## cubic hafnium niobium oxide (Hf3NbO) (No. 221)
r2SCAN meta-GGA results
E_form: -1.1 eV atom⁻¹

## tetragonal NaHfTa6Bi intermetallic (No. 129)
r2SCAN meta-GGA results
mass density: 13.12 g/cm3
atomisation energy per atom: 6.43 eV atom⁻¹
density of states at the Fermi energy: 0.937 per eV per atom

## orthorhombic yttrium palladium silicide (YPd2Si) (No. 62)
r2SCAN meta-GGA results
E_form: -1.0 eV atom⁻¹

## tetragonal Li2Mg22N7F25 (No. 123)
r2SCAN+rVV10 results
modulus of rigidity: 84 GPa
Young's modulus of elasticity: 201 GPa